HISS gives the hydrogen interstitial (H_i) in the vicinity of the SiO₂–4H-SiC(1-100) interface (d = 1.8 Å from interface 2 into a-SiO₂, bonding: 1 O (q = +1), 1 C (q = -1)) (remark: one site in one model; the H stays a proton, with its electrons on the stack's own atoms; not converged with the cell's size; its depth differs with its charge; the same calculation in HSE06 missed its lab check) a transition level above valence band of 4H-SiC (0/-1) of 1.41 eV.